Simulation summary

Q: What does HSE06 ΔSCF on r²SCAN+rVV10 geometries give for an N atom (bonded to 2 C and Ti; one of 3 alike) of intact adsorbed Ti(NMe2)4 on F-covered Si(100)-p(2×1) with all dimers doubly occupied (one F per dimer Si) (coverage 0.85 per nm²) (remark: its lab check passed, but had no case like this; partly dissociated, with a bond stretched by over 18%; at best metastable, as a reacted form is lower)?
A: The N 1s binding energy (referenced to the vacuum level of the adsorbate-free surface, calibrated to one measured line) is 403.99 eV.

Task: estimate the r2SCAN result for a (110) slab of strontium fluoride (SrF2) in Fm-3m, No. 225 (fluorite-type structure, 16.4 Å slab, relaxed in the 1×1 cell, cut between atomic planes 2.05 Å apart, with Sr and F outermost on both sides) (remark: on a k-mesh that may miss the band edges).
Answer: calculated slab E_g (incl. surface states) 6.36 eV